Computed values

With RPBE, we obtain for diffusion of Al along the Σ11 (113)[1-10] symmetric tilt GB in fcc Cu (remark: the same calculation in r2SCAN missed its lab check) an activation energy for diffusion along [1-10] (including any defect formation energy) of 1.12 eV, an activation energy for diffusion along [33-2] (including any defect formation energy) of 1.53 eV, an activation energy difference relative to bulk diffusion, along the easiest direction of -0.51 eV and a segregation-corrected activation energy difference, Qgb + E_seg − Q_bulk (easiest direction) of -0.57 eV.
Calculations on grain boundary diffusion of H along the Σ7 (321)[-111] symmetric tilt boundary in fcc Rh with DFT (r2SCAN) (remark: this method missed its lab check) yield an activation energy for diffusion along [-111] (including any defect formation energy) of 0.14 eV, an activation energy for diffusion along [1-45] (including any defect formation energy) of 0.25 eV, an activation energy difference relative to bulk diffusion, along the easiest direction of -0.24 eV and a segregation-corrected activation energy difference, Qgb + E_seg − Q_bulk (easiest direction) of -0.50 eV.